First-principles data

Task: estimate the HSE06 + transition-state theory with r2SCAN prefactors result for interstitial H in a-InGaZnO4 at a reduced density of 5.53 g/cm³ (168-atom sample no. 6) (remark: a learned potential made the glass; the activation energy is too high, to judge by measurements).
Answer: log10 of the defect's diffusivity in cm²/s (charge +1, at 100 °C) -19.9, log10 of the defect's diffusivity in cm²/s (charge +1, at 200 °C) -16.3, log10 of the defect's diffusivity in cm²/s (charge +1, at 300 °C) -14.0 and log10 of the defect's diffusivity in cm²/s (charge +1, at 400 °C) -12.4

Task: estimate the a mean-field microkinetic model on rev-vdW-DF2 (worse than guessing on published processes) result for thermal ALD of Mo on Mo(321) from Mo(N(CH3)2)4, then O3 (doses: 10 Pa for 2 s then 100 Pa for 10 s, with 5 s purges) (remark: this model missed its lab check; every site acts as a step edge in the model; the model has no sink for the precursor's carbon, so any that stays limits growth; saturation is unsure, as dense layers rebuild the surface; by-products leave only because the model's crowding weakens their binding; self-limited growth).
Answer: net Mo growth per cycle (400 °C) 1.7 atoms/nm²

Task: estimate the RPBE result for ordered Bi-for-Si substitution (1 per 16 Si sites) in Si in No. 227 (neutral Si15Bi cell of symmetry F-43m, in shear on (111) along [11-2], other stresses relaxed).
Answer: true shear stress (at 42% shear strain) 6.04 GPa and true shear stress (at 45.5% shear strain) 5.63 GPa

Q: What does RPBE//r2SCAN+rVV10 give for the reaction Hf(NEtMe)4 → Hf(NEtMe)3* + NEtMe* (Hf(NEtMe)4 = tetrakis(ethylmethylamido)hafnium) on Ru(0001), with a quarter layer of O in hcp hollows (2×2) (1.01 nm² cell) (remark: not checked against measurements)?
A: The reaction energy (from the separated reactants to the adsorbed products, with the surface annealed) is 1.42 eV.

Q: What does optB88-vdW//r2SCAN+rVV10 give for an inhibitor layer of 3-hexyne (bound by hexyne → C6H9* + ½ H2) on Cu (111), bare (1.48 nm² cell) (remark: r2SCAN+rVV10 missed its lab check on layers' densities and losses)?
A: The reaction energy per added molecule (from 0 to 0.7 per nm²) is -0.49 eV, the reaction energy per added molecule (from 0.7 to 1.3 per nm²) is -0.38 eV, the reaction energy per added molecule (from 1.3 to 2 per nm²) is -0.48 eV, the reaction energy per added molecule (from 2 to 2.7 per nm²) is -0.16 eV and the reaction energy per added molecule (from 2.7 to 3.4 per nm²) is 0.19 eV.

Q: What does PBEsol give for interfacial Co in the Rh(111)/Ta-TaN(0001) coincidence interface (Ta-terminated TaN, WC structure type) (one solute atom per 1.00 nm², matched at 16:13 surface cells, rotated by 13.9°, TaN strained by 1.5% and 1.5%) (remark: not checked against measurements; an idealized interface, with no sites tried inside the TaN)?
A: The segregation energy from a substitutional site in bulk Rh (negative if bound) (most stable site) is -0.07 eV.

Task: estimate the ωB97M(2)//PBE0-D3(BJ) result for the gas-phase reaction TaF → Ta + F (remark: spin-orbit coupling is treated only roughly).
Answer: bond dissociation enthalpy at 298 K 561.8 kJ/mol

Q: What does HSE06 give for Li on Zn's site in wurtzite ZnO in P63mc (charge -1)?
A: The distance from Li to O (the 4 nearest O) is 1.99 Å and the stretching force constant between Li and O (the 4 nearest O) is 1.1 eV/Å².

Task: estimate the rev-vdW-DF2 result for the band of the Si-O stretch of OH bonded to Si (mixed with the bend of OH bonded to Si; motion of the slab's own bonds; 4 modes per cell) at the reacting site before the step O-H* + GaMe3 → O-GaMe2* + CH4 on α-cristobalite SiO2(101) with 4.9 single silanols per nm² (1.6 nm² cell) (remark: such values missed their lab check in r2SCAN+rVV10).
Answer: harmonic wavenumber (intensity-weighted mean) 893 cm-1

Task: estimate the LDA on r2SCAN+rVV10 geometries result for a freestanding Hf0.5Zr0.5O2 membrane with (112) faces and 8 cation layers, derived from the tetragonal P42/nmc polymorph (indexed on a 3.6 × 3.6 × 5.2 Å cell, Hf and Zr in alternate planes, with 4 H2O taken up on each face per 37 Å² cell) (remark: the same calculation in r2SCAN+rVV10 missed its lab check; it may have no barrier to the lower form; only metastable).
Answer: surface energy (mean of both faces, relative to the crystal and free H2O at 0 K) -1.11 J/m²

Q: What does r2SCAN give for t-HfO2:Al (P42/nmc) with 6.25% Al on the cation sublattice and 1.56% charge-compensating V_O on the O sublattice (clamped to the polar phase's (111) plane at +2% biaxial strain, in its own lowest orientation, one quasi-random Hf30Al2O63 cell) (remark: the same calculation in r2SCAN+rVV10 missed its lab check; the tetragonal cell is distorted, and is tetragonal only on average)?
A: The mean static permittivity (at fixed strain) is 35.6, the static permittivity normal to the film (at fixed strain, with its fourfold axis at about 55° to the film's normal) is 28.1, the lowest principal static permittivity (at fixed strain) is 21.5, the middle principal static permittivity (at fixed strain) is 34.0 and the highest principal static permittivity (at fixed strain) is 51.4.

Q: What does r2SCAN give for a Zn atom (bonded to 4 O; 3.83 Å from the defect) at interstitial H (charge +1; as a hydroxyl; nearest metals In at 2.6 Å, In at 2.6 Å, In at 3.0 Å, Ga at 3.2 Å and In at 3.8 Å) in amorphous phase of In-Ga-Zn-O with 3:1:1 cation stoichiometry (remark: such values missed their lab check; a learned potential made the glass)?
A: The quadrupole coupling C_Q of ⁶⁷Zn is 32.4 MHz and the field-gradient asymmetry η is 0.42.

Q: What does HSE06 on r2SCAN geometries give for copper diffusing interstitially in tetragonal Ti2N in No. 136 (remark: not checked against measurements; a hybrid on so coarse a k-mesh is unreliable in a metal)?
A: The migration barrier (along [001]) is 0.32 eV.

Task: estimate the PBE0-D3(BJ) on r2SCAN+rVV10 geometries result for the reaction Si-CH3 + H2O → Si-OH + CH4 of one molecule with one Si-CH3 bond in organosilicate glass (SiCOH) with one methyl group to each Si (modelled as Si22C22O33H66) (at one 1.84 Å bond picked as typical, with the attacked Si bonded to 3 O and 1 C, and the leaving C to 3 H and 1 Si at angles of 109°, 111° and 113° to the bond) (remark: the glass is a bond-switching model).
Answer: calculated gap of the cell at Γ (before the molecule comes) 7.66 eV, calculated gap of the cell at Γ (with the molecule beside it, before it reacts) 7.62 eV, calculated gap of the cell at Γ (at the transition state) 7.29 eV and calculated gap of the cell at Γ (in the product) 7.63 eV

Task: estimate the r2SCAN + harmonic transition-state theory result for Si dangling bond with two Si and one O back bonds near the interface of Si(001) with a HfO2/SiO2 stack (0.6 Å into the Si from interface 1, the upper (001) face of Si against SiO2, total charge +1, reaction: Si-H + H on an anion → bare Si + H2) (remark: one path at one site in one model; only H's modes are counted; no tunnelling; the same calculation in HSE06 missed its lab check).
Answer: kinetic isotope effect on the forward rate, hydrogen over deuterium (at 125 °C) 2.6, kinetic isotope effect on the forward rate, hydrogen over deuterium (at 400 °C) 1.8, kinetic isotope effect on the reverse rate, hydrogen over deuterium (at 125 °C) 1.5 and kinetic isotope effect on the reverse rate, hydrogen over deuterium (at 400 °C) 1.7

Task: estimate the r2SCAN result for the point defect Au_i in α-Al2O3 (charge +1) (remark: such values missed their lab check, which had only other elements).
Answer: initial-state Al 2p binding-energy shift from the perfect crystal (one atom 1.5 Å from the defect's centre) 0.87 eV, initial-state Al 2p binding-energy shift from the perfect crystal (one atom 2.4 Å from the defect's centre) 0.64 eV, initial-state Al 2p binding-energy shift from the perfect crystal (one atom 2.5 Å from the defect's centre) 0.57 eV, initial-state Al 2p binding-energy shift from the perfect crystal (one atom 3.1 Å from the defect's centre) 0.45 eV and initial-state Al 2p binding-energy shift from the perfect crystal (one atom 3.8 Å from the defect's centre) 0.76 eV